crystal, symmetry, theory, result
Ir4NiFe5, "P4/mmm, #123", r²SCAN, magnetic moment per atom 0.00 Bohr magnetons per atom
InRuY2C, "P4/mmm, #123", r²SCAN, number of 5p electrons per indium atom in filled states 2.3; occupied In 5p band centre relative to E_F -2.20 eV; number of 2p electrons per carbon atom in filled states 3.2; occupied C 2p band centre relative to E_F -3.69 eV
In3Pt2IrY3, "P-62m, #189", r²SCAN, imaginary part of the interband dielectric function at 0.5 eV 61; imaginary part of the interband dielectric function at 0.75 eV 39; imaginary part of the interband dielectric function at 1 eV 30; imaginary part of the interband dielectric function at 1.25 eV 20; imaginary part of the interband dielectric function at 1.5 eV 15; imaginary part of the interband dielectric function at 2 eV 14
hexagonal sodium phosphide, -, r²SCAN, m_n* parallel to the (001) plane 0.16 m0; c-axis electron effective mass 0.14 m0